Calculated properties

revPBE0 gives CdO3Zn2 [P3m1] (+2.25% biaxial strain in the (10-10) plane, other dimensions held) a theoretical lowest direct bandgap of 1.898 eV. LAK gives F5Nb [P4/n] a theoretical lowest direct bandgap of 5.775 eV. r2SCAN gives La4N2O3 [C2/m] a theoretical lowest direct bandgap of 2.073 eV. In the lab, CdS (P63mc) shows a band gap of 2.4 eV (bulk). GW (G0W0@PBE) predicts that rock-salt CdS has a theoretical lowest direct bandgap of 2.426 eV. r2SCANh gives In3O4V [Imm2] a theoretical lowest direct bandgap of 1.701 eV. HSE06 predicts that Cd2Pb2SSe3 [Cm] (at 1.5 GPa) has a theoretical lowest direct bandgap of 1.379 eV. HSE06+D3 gives SbN9 [R-3] (at 0.5 GPa) a theoretical lowest direct bandgap of 3.847 eV and a median of the energy distribution of optical transitions of 7.092 eV. PBE0 predicts that LuO3Y [Pnma] has a theoretical lowest direct bandgap of 6.815 eV.